TASK predicts that a C vacancy near the interface of nitrided SiO2 on the polar faces of 4H-SiC (3.2 Å into the 4H-SiC from interface 2, the C face, (000-1), of 4H-SiC against nitrided SiO2, at a site bonded to 4 Si) (remark: one site in one model; includes a wider rearrangement of the stack; involves a charge that breaks a bond of the interface's own; the same calculation in HSE06 missed its lab check) has a position of the -1/-2 charge transition level relative to the valence-band maximum of 4H-SiC of 2.89 eV.